Calculated properties

Crystal, Space group, System, Functional, Mean outward shift of the defect site's first shell of neighbours [Å], Largest shift of a host atom [Å]
hafnium telluride (HfTe2), P-3m1, "neutral Te vacancy, 27-site supercell", PBE+D3(BJ), 0.293, 0.298